According to r2SCAN, Y2TeS [P63/mmc] has a density of states within about 0.4 eV of the Fermi energy of 0.320 states/eV per atom.
According to HSE06, the (11-20) surface of ScIn3GaN5 [R3m] (5.2 Å film) has a computed minimum direct band gap of 1.601 eV.